Relaxed structures from a DFT study of Mg on Si's site at the 90° Shockley partial in Si (Fd-3m)

They can include metastable forms and reference structures, such as a clean host or a free molecule. Learned potentials proposed many of the starting structures, and made any amorphous part.

The defect in the dipole's cell (MgSi575), relaxed in r2SCAN:
576
Lattice="18.8433 -18.9121 -0.0004 21.0148 18.9121 -0.0003 0 0 15.3992" pbc="T T T"
Si 16.437 -13 0.037
Si 23.078 -12.994 0.043
Si 18.656 -12.21 0.033
Si 25.252 -12.163 0.038
Si 11.928 -9.843 0.027
Si 7.474 -6.646 0.046
Si 9.706 -5.78 0.043
Si 30.705 5.819 0.047
Si 32.94 6.668 0.043
Si 26.256 9.065 -0.001
Si 28.494 9.869 0.028
Si 15.16 12.157 0.027
Si 21.748 12.214 0.032
Si 17.326 13.005 0.029
Si 23.963 13.002 0.042
Si 20.996 -16.152 0.092
Si 16.522 -15.363 0.072
Si 9.697 -3.365 0.064
Si 31.774 -2.883 0.129
Si 5.059 -2.744 0.101
Si 37.831 -0.404 0.117
Si 35.505 0.37 0.128
Si 35.315 2.744 0.074
Si 8.647 2.895 0.127
Si 30.697 3.407 0.067
Si 4.331 3.566 0.097
Si 17.211 15.361 0.072
Si 23.861 15.361 0.081
Si 19.391 16.163 0.075
Si 2.462 0.402 0.177
Si 4.724 -0.39 0.253
Si 9.093 0.618 0.53
Si 31.24 -0.632 0.643
Si 11.364 0.627 1.423
Si 29.007 -0.64 1.552
Si 15.755 -0.396 1.694
Si 26.414 -3.609 1.836
Si 13.153 -3.47 1.823
Si 19.907 -3.543 1.835
Si 28.62 -2.93 1.828
Si 15.456 -2.74 1.821
Si 22.143 -2.737 1.832
Si 22.407 -0.386 1.784
Si 18.021 0.39 1.76
Si 24.657 0.414 1.753
Si 18.293 2.739 1.818
Si 24.964 2.76 1.844
Si 11.777 2.908 1.785
Si 20.529 3.548 1.834
Si 13.993 3.592 1.805
Si 14.054 5.93 1.846
Si 21.941 -9.851 1.919
Si 15.293 -9.837 1.924
Si 28.521 -9.803 1.872
Si 17.525 -9.055 1.915
Si 24.137 -9.048 1.912
Si 30.742 -6.799 1.878
Si 17.561 -6.691 1.876
Si 24.158 -6.705 1.877
Si 19.795 -5.902 1.872
Si 26.362 -5.943 1.859
Si 13.088 -5.85 1.876
Si 27.255 3.512 1.865
Si 20.634 5.908 1.868
Si 27.331 5.886 1.898
Si 16.261 6.696 1.868
Si 22.866 6.701 1.88
Si 9.686 6.794 1.863
Si 16.282 9.04 1.905
Si 22.898 9.065 1.915
Si 11.906 9.798 1.874
Si 18.475 9.854 1.913
Si 25.129 9.853 1.928
Si 18.433 12.21 1.948
Si 17.671 -16.148 2
Si 19.873 -15.356 2.005
Si 13.085 -13.013 1.971
Si 19.774 -12.999 1.963
Si 15.312 -12.208 1.958
Si 21.974 -12.205 1.96
Si 10.814 -9.017 1.954
Si 10.828 -6.612 1.956
Si 32.919 -5.99 1.962
Si 6.316 -5.877 1.974
Si 32.858 -3.658 2.031
Si 6.242 -3.507 2.011
Si 34.98 -2.759 2.022
Si 8.465 -2.645 2.024
Si 38.939 0.398 2.046
Si 31.943 2.673 2.017
Si 5.435 2.77 2.03
Si 34.167 3.526 2
Si 7.565 3.659 2.038
Si 7.506 5.99 1.969
Si 29.589 6.649 1.962
Si 29.606 9.051 1.957
Si 25.105 12.224 1.961
Si 20.63 13.007 1.959
Si 20.517 15.364 1.996
Si 22.716 16.155 2.008
Si 1.36 -0.402 2.074
Si 34.588 -0.412 2.165
Si 5.805 0.424 2.195
Si 8.084 -0.309 2.386
Si 32.324 0.343 2.415
Si 12.381 -0.303 3.42
Si 28.027 0.321 3.515
Si 25.744 -0.398 3.645
Si 14.68 0.403 3.597
Si 12.029 -2.643 3.74
Si 19.09 -0.401 3.7
Si 21.343 0.41 3.716
Si 15.002 2.746 3.722
Si 17.228 3.529 3.747
Si 10.773 3.755 3.736
Si 18.637 -9.841 3.845
Si 25.224 -9.829 3.841
Si 20.852 -9.05 3.839
Si 27.422 -9.056 3.799
Si 14.17 -9.043 3.845
Si 14.2 -6.662 3.806
Si 20.886 -6.692 3.802
Si 27.426 -6.737 3.787
Si 29.645 -6.061 3.79
Si 16.456 -5.9 3.796
Si 23.1 -5.89 3.797
Si 29.65 -3.756 3.766
Si 16.558 -3.537 3.753
Si 23.202 -3.533 3.764
Si 18.822 -2.751 3.757
Si 25.422 -2.744 3.751
Si 28.394 2.668 3.765
Si 21.61 2.762 3.762
Si 23.867 3.555 3.773
Si 17.33 5.884 3.784
Si 23.969 5.918 3.807
Si 10.779 6.06 3.776
Si 13 6.734 3.777
Si 19.542 6.695 3.798
Si 26.219 6.693 3.824
Si 13.004 9.053 3.8
Si 19.572 9.055 3.831
Si 15.201 9.828 3.835
Si 21.786 9.851 3.844
Si 20.999 -16.151 3.935
Si 16.549 -15.347 3.923
Si 16.452 -12.987 3.888
Si 23.079 -12.993 3.891
Si 18.668 -12.201 3.884
Si 25.252 -12.162 3.887
Si 11.93 -9.84 3.877
Si 7.471 -6.638 3.896
Si 9.706 -5.778 3.893
Si 9.696 -3.364 3.914
Si 5.062 -2.744 3.946
Si 35.351 2.762 3.934
Si 30.724 3.395 3.911
Si 4.333 3.567 3.943
Si 30.715 5.812 3.893
Si 32.947 6.673 3.892
Si 26.252 9.072 3.854
Si 28.489 9.879 3.877
Si 15.171 12.163 3.88
Si 21.752 12.212 3.876
Si 17.342 13 3.883
Si 23.966 13.002 3.889
Si 17.242 15.354 3.933
Si 23.865 15.362 3.925
Si 19.416 16.163 3.936
Si 31.778 -2.891 3.967
Si 37.934 -0.392 4.013
Si 2.468 0.403 3.999
Si 8.645 2.896 3.977
Si 4.728 -0.389 4.085
Si 35.675 0.404 4.058
Si 31.334 -0.613 4.378
Si 9.087 0.618 4.381
Si 29.086 -0.617 5.338
Si 11.359 0.626 5.273
Si 15.757 -0.395 5.551
Si 22.432 -0.386 5.634
Si 18.024 0.392 5.624
Si 24.694 0.407 5.597
Si 11.775 2.907 5.635
Si 28.521 -9.802 5.721
Si 30.742 -6.791 5.723
Si 17.563 -6.688 5.727
Si 24.169 -6.695 5.726
Si 19.797 -5.899 5.723
Si 26.375 -5.927 5.707
Si 13.089 -5.846 5.727
Si 26.441 -3.589 5.677
Si 13.155 -3.468 5.674
Si 19.908 -3.54 5.688
Si 28.656 -2.901 5.668
Si 15.458 -2.739 5.673
Si 22.144 -2.735 5.686
Si 18.292 2.741 5.675
Si 24.979 2.755 5.689
Si 20.527 3.548 5.692
Si 27.277 3.494 5.697
Si 13.992 3.591 5.655
Si 14.054 5.929 5.697
Si 20.632 5.909 5.723
Si 27.34 5.877 5.739
Si 16.264 6.687 5.711
Si 22.864 6.703 5.737
Si 9.684 6.794 5.713
Si 16.289 9.026 5.745
Si 11.905 9.804 5.722
Si 13.092 -13.007 5.82
Si 19.788 -12.989 5.814
Si 15.32 -12.203 5.808
Si 21.985 -12.197 5.81
Si 15.296 -9.832 5.774
Si 21.949 -9.843 5.769
Si 17.528 -9.051 5.766
Si 10.816 -9.01 5.802
Si 24.145 -9.038 5.762
Si 10.829 -6.608 5.806
Si 32.921 -5.986 5.809
Si 6.312 -5.875 5.827
Si 34.182 3.532 5.849
Si 7.504 5.989 5.819
Si 29.592 6.662 5.797
Si 22.896 9.067 5.769
Si 29.607 9.06 5.799
Si 18.48 9.847 5.761
Si 25.126 9.857 5.783
Si 18.446 12.202 5.798
Si 25.101 12.227 5.814
Si 20.642 12.999 5.808
Si 20.54 15.354 5.847
Si 17.699 -16.135 5.852
Si 19.894 -15.344 5.855
Si 32.863 -3.651 5.877
Si 6.238 -3.504 5.863
Si 34.992 -2.757 5.866
Si 8.462 -2.643 5.875
Si 1.432 -0.397 5.927
Si 39.057 0.421 5.901
Si 31.962 2.663 5.859
Si 5.429 2.769 5.881
Si 7.561 3.657 5.888
Si 22.734 16.153 5.859
Si 34.626 -0.406 6.017
Si 5.787 0.421 6.047
Si 8.073 -0.308 6.237
Si 32.338 0.319 6.218
Si 12.377 -0.303 7.269
Si 28.103 0.328 7.343
Si 14.673 0.404 7.446
Si 25.804 -0.398 7.487
Si 27.425 -9.05 7.648
Si 27.435 -6.729 7.634
Si 29.654 -6.046 7.638
Si 16.461 -5.896 7.648
Si 23.107 -5.885 7.646
Si 29.672 -3.737 7.611
Si 16.563 -3.534 7.606
Si 23.218 -3.527 7.611
Si 18.828 -2.749 7.611
Si 25.443 -2.74 7.596
Si 12.027 -2.643 7.59
Si 19.113 -0.4 7.557
Si 21.38 0.405 7.576
Si 15 2.747 7.573
Si 28.42 2.68 7.609
Si 21.621 2.759 7.614
Si 17.223 3.536 7.601
Si 23.882 3.546 7.622
Si 10.771 3.755 7.585
Si 17.326 5.892 7.639
Si 10.778 6.059 7.625
Si 12.997 6.737 7.626
Si 13.001 9.057 7.649
Si 16.464 -12.976 7.737
Si 23.079 -12.992 7.743
Si 18.677 -12.194 7.733
Si 25.253 -12.16 7.738
Si 11.935 -9.83 7.724
Si 18.643 -9.834 7.695
Si 25.227 -9.825 7.691
Si 14.175 -9.035 7.694
Si 20.858 -9.045 7.689
Si 14.204 -6.657 7.656
Si 20.892 -6.686 7.651
Si 7.471 -6.641 7.746
Si 9.705 -5.778 7.743
Si 30.735 3.447 7.722
Si 30.719 5.844 7.724
Si 23.975 5.911 7.657
Si 19.539 6.698 7.651
Si 26.227 6.683 7.669
Si 32.958 6.688 7.739
Si 19.57 9.057 7.686
Si 26.255 9.065 7.702
Si 15.208 9.806 7.671
Si 21.784 9.853 7.698
Si 28.491 9.875 7.726
Si 15.186 12.13 7.706
Si 21.75 12.214 7.734
Si 17.348 12.992 7.726
Si 23.964 13.004 7.745
Si 20.999 -16.15 7.794
Si 16.566 -15.335 7.771
Si 9.694 -3.364 7.764
Si 31.808 -2.885 7.826
Si 5.061 -2.742 7.803
Si 38.012 -0.391 7.821
Si 35.798 0.428 7.846
Si 35.376 2.774 7.777
Si 8.643 2.896 7.827
Si 4.333 3.567 7.798
Si 17.254 15.345 7.772
Si 23.864 15.364 7.785
Si 19.428 16.157 7.773
Si 2.465 0.404 7.883
Si 4.726 -0.388 7.956
Si 31.417 -0.594 8.235
Si 9.084 0.618 8.23
Si 11.357 0.627 9.122
Si 29.149 -0.638 9.185
Si 15.754 -0.395 9.395
Si 26.452 -3.594 9.523
Si 13.153 -3.468 9.523
Si 19.923 -3.535 9.539
Si 28.667 -2.913 9.527
Si 15.456 -2.739 9.522
Si 22.166 -2.732 9.538
Si 22.486 -0.387 9.496
Si 18.019 0.394 9.464
Si 24.78 0.397 9.465
Si 18.292 2.742 9.521
Si 24.998 2.751 9.541
Si 11.773 2.908 9.484
Si 20.529 3.55 9.538
Si 27.292 3.488 9.544
Si 13.989 3.593 9.505
Si 14.052 5.931 9.545
Si 15.308 -9.814 9.624
Si 21.946 -9.846 9.619
Si 28.52 -9.802 9.57
Si 17.538 -9.04 9.616
Si 24.143 -9.041 9.612
Si 30.74 -6.782 9.577
Si 17.573 -6.679 9.578
Si 24.17 -6.697 9.574
Si 32.944 -6.037 9.63
Si 19.807 -5.893 9.574
Si 26.376 -5.932 9.556
Si 13.089 -5.848 9.577
Si 32.003 2.77 9.634
Si 20.633 5.91 9.572
Si 27.347 5.872 9.589
Si 16.259 6.699 9.568
Si 22.866 6.702 9.583
Si 29.597 6.656 9.646
Si 9.684 6.795 9.562
Si 16.28 9.042 9.607
Si 22.898 9.066 9.618
Si 11.901 9.813 9.572
Si 18.475 9.852 9.615
Si 25.128 9.854 9.63
Si 17.681 -16.144 9.712
Si 19.881 -15.351 9.712
Si 13.119 -12.969 9.668
Si 19.78 -12.995 9.667
Si 15.339 -12.178 9.656
Si 21.979 -12.201 9.663
Si 10.816 -9.012 9.652
Si 10.829 -6.609 9.656
Si 6.315 -5.878 9.678
Si 32.889 -3.73 9.697
Si 6.24 -3.507 9.715
Si 34.988 -2.764 9.685
Si 8.463 -2.644 9.726
Si 5.432 2.769 9.734
Si 34.215 3.585 9.687
Si 7.563 3.658 9.74
Si 7.505 5.99 9.669
Si 29.608 9.055 9.651
Si 18.436 12.206 9.654
Si 25.103 12.225 9.664
Si 20.632 13.005 9.664
Si 20.524 15.362 9.706
Si 22.721 16.156 9.718
Si 1.388 -0.398 9.806
Si 34.763 -0.391 9.754
Si 38.985 0.405 9.796
Si 32.633 0.526 9.835
Si 5.797 0.423 9.905
Si 8.079 -0.309 10.091
Si 12.377 -0.302 11.118
Si 28.254 0.31 11.282
Si 14.674 0.405 11.294
Si 12.027 -2.643 11.44
Si 19.102 -0.4 11.393
Si 25.887 -0.427 11.377
Si 21.364 0.408 11.401
Si 15 2.748 11.421
Si 17.224 3.536 11.448
Si 10.771 3.756 11.435
Si 18.639 -9.842 11.547
Si 25.221 -9.834 11.542
Si 27.415 -9.062 11.499
Si 14.173 -9.038 11.545
Si 20.855 -9.049 11.54
Si 14.203 -6.659 11.507
Si 20.895 -6.689 11.503
Si 27.42 -6.746 11.485
Si 29.625 -6.052 11.492
Si 16.459 -5.897 11.496
Si 23.113 -5.887 11.498
Si 29.69 -3.749 11.47
Si 16.561 -3.535 11.453
Si 23.232 -3.53 11.466
Si 25.47 -2.755 11.456
Si 18.825 -2.749 11.455
Mg 31.099 -0.532 11.458
Si 28.442 2.682 11.458
Si 21.621 2.76 11.457
Si 23.883 3.549 11.464
Si 17.326 5.892 11.487
Si 23.976 5.913 11.503
Si 10.778 6.06 11.475
Si 12.997 6.737 11.474
Si 19.539 6.699 11.499
Si 26.229 6.683 11.515
Si 13 9.057 11.496
Si 19.569 9.058 11.536
Si 15.197 9.83 11.539
Si 21.784 9.853 11.546
Si 20.996 -16.153 11.645
Si 16.533 -15.356 11.628
Si 16.447 -12.992 11.59
Si 23.076 -12.996 11.594
Si 18.664 -12.204 11.587
Si 25.249 -12.166 11.588
Si 11.934 -9.832 11.576
Si 7.473 -6.644 11.597
Si 9.706 -5.779 11.593
Si 9.695 -3.365 11.615
Si 31.825 -2.943 11.581
Si 35.329 2.75 11.635
Si 30.752 3.426 11.559
Si 4.331 3.565 11.648
Si 30.724 5.833 11.576
Si 32.954 6.686 11.585
Si 26.256 9.065 11.55
Si 28.493 9.87 11.578
Si 15.162 12.162 11.585
Si 21.749 12.213 11.583
Si 17.331 13.004 11.581
Si 23.964 13.003 11.594
Si 17.219 15.359 11.621
Si 23.862 15.362 11.634
Si 19.399 16.162 11.639
Si 5.059 -2.744 11.653
Si 37.892 -0.398 11.734
Si 2.464 0.402 11.734
Si 8.645 2.896 11.677
Si 4.725 -0.39 11.804
Si 35.603 0.385 11.777
Si 9.088 0.618 12.082
Si 11.36 0.627 12.973
Si 15.755 -0.395 13.243
Si 29.194 -0.531 13.342
Si 22.444 -0.389 13.316
Si 18.02 0.394 13.309
Si 24.718 0.401 13.273
Si 11.776 2.909 13.334
Si 28.517 -9.807 13.42
Si 30.727 -6.799 13.417
Si 17.56 -6.696 13.426
Si 24.182 -6.685 13.428
Si 19.795 -5.904 13.421
Si 26.393 -5.913 13.411
Si 13.088 -5.848 13.427
Si 26.495 -3.565 13.391
Si 13.153 -3.468 13.373
Si 19.91 -3.544 13.383
Si 28.729 -2.864 13.395
Si 15.456 -2.739 13.37
Si 22.15 -2.738 13.379
Si 18.292 2.743 13.369
Si 24.99 2.751 13.381
Si 20.528 3.55 13.383
Si 27.288 3.49 13.389
Si 13.991 3.593 13.354
Si 14.053 5.931 13.394
Si 20.633 5.909 13.419
Si 27.344 5.873 13.435
Si 16.26 6.697 13.417
Si 22.866 6.703 13.43
Si 9.682 6.791 13.413
Si 11.899 9.799 13.42
Si 13.058 -13.039 13.517
Si 19.781 -12.993 13.516
Si 15.294 -12.227 13.507
Si 21.98 -12.198 13.512
Si 15.284 -9.849 13.474
Si 21.951 -9.841 13.47
Si 17.519 -9.062 13.465
Si 10.816 -9.014 13.503
Si 24.149 -9.033 13.463
Si 10.829 -6.611 13.506
Si 32.9 -5.985 13.517
Si 6.315 -5.879 13.527
Si 31.861 2.648 13.55
Si 34.125 3.484 13.546
Si 7.504 5.987 13.519
Si 29.6 6.646 13.5
Si 16.281 9.039 13.456
Si 29.61 9.048 13.503
Si 22.897 9.067 13.466
Si 18.473 9.855 13.464
Si 25.128 9.853 13.478
Si 18.432 12.212 13.501
Si 25.103 12.224 13.512
Si 20.631 13.003 13.512
Si 17.678 -16.143 13.558
Si 19.878 -15.35 13.56
Si 32.813 -3.656 13.554
Si 6.24 -3.507 13.564
Si 34.939 -2.764 13.55
Si 8.463 -2.644 13.575
Si 34.325 -0.466 13.62
Si 1.385 -0.401 13.649
Si 38.982 0.408 13.636
Si 5.432 2.767 13.583
Si 7.562 3.656 13.59
Si 20.519 15.358 13.552
Si 22.717 16.153 13.564
Si 5.795 0.421 13.753
Si 8.079 -0.309 13.94
Si 31.828 0.283 13.949
Si 12.381 -0.303 14.967
Si 14.677 0.405 15.143
Si 27.966 0.359 15.147
Si 19.099 -0.402 15.239
Si 25.709 -0.406 15.215
Si 21.358 0.407 15.247
Si 27.422 -9.057 15.349
Si 27.428 -6.738 15.339
Si 29.648 -6.073 15.344
Si 16.456 -5.901 15.345
Si 23.099 -5.894 15.345
Si 29.658 -3.77 15.34
Si 16.559 -3.538 15.301
Si 23.207 -3.538 15.309
Si 18.823 -2.752 15.303
Si 25.431 -2.755 15.297
Si 12.029 -2.643 15.289
Si 15.001 2.748 15.27
Si 28.371 2.696 15.34
Si 21.618 2.759 15.304
Si 17.225 3.535 15.297
Si 23.879 3.549 15.31
Si 10.773 3.756 15.285
Si 17.326 5.891 15.337
Si 23.975 5.913 15.35
Si 10.779 6.059 15.325
Si 12.998 6.734 15.325
Si 19.54 6.699 15.348
Si 13 9.054 15.346
Si 18.632 -9.848 15.395
Si 25.225 -9.829 15.392
Si 20.848 -9.055 15.388
Si 14.168 -9.046 15.395
Si 14.2 -6.664 15.355
Si 20.884 -6.696 15.351
Si 26.227 6.684 15.364
Si 19.569 9.058 15.383
Si 15.198 9.825 15.385
Si 21.784 9.853 15.395
